When rhombohedral Rb<sub>2</sub>ScGaBr<sub>6</sub> (No. 148) is calculated with HSE06, the volume is 35.7 Å³/atom.
When tetragonal BaSrGa<sub>2</sub>Sn<sub>2</sub> (No. 99) is calculated with r2SCAN+SOC, the volume is 30.9 Å³/atom.